Relaxed structures from a DFT study of an SnS-type monolayer of GeS; at +2% biaxial strain

They can include metastable forms, forms that only their symmetry keeps from distorting, and reference structures, such as a clean host or a free molecule. Many lattices were held, and may come from another functional.

A free-standing sheet (2 Ge and 2 S atoms), relaxed in r2SCAN+rVV10:
4
Lattice="4.6879 0 0 0 3.6056 0 0 0 17" pbc="T T F"
S 1.35 0 7.037
Ge 2.705 1.803 7.967
Ge 0.065 0 9.033
S 1.42 1.803 9.963

A free-standing sheet (2 Ge and 2 S atoms), relaxed in r2SCAN:
4
Lattice="4.7839 0 0 0 3.606 0 0 0 17" pbc="T T F"
S 1.381 0 7.039
Ge 2.74 1.803 7.964
Ge 0.087 0 9.036
S 1.446 1.803 9.961

A free-standing sheet (2 Ge and 2 S atoms), relaxed in PBEsol:
4
Lattice="4.112 0 0 0 3.8109 0 0 0 17" pbc="T T F"
S 1.171 0 7.006
Ge 2.434 1.905 7.938
Ge 4.107 0 9.062
S 1.259 1.905 9.994

A free-standing sheet (2 Ge and 2 S atoms), relaxed in LDA:
4
Lattice="4.0439 0 0 0 3.7892 0 0 0 17" pbc="T T F"
S 1.14 0 7.017
Ge 2.406 1.895 7.925
Ge 4.028 0 9.075
S 1.25 1.895 9.983
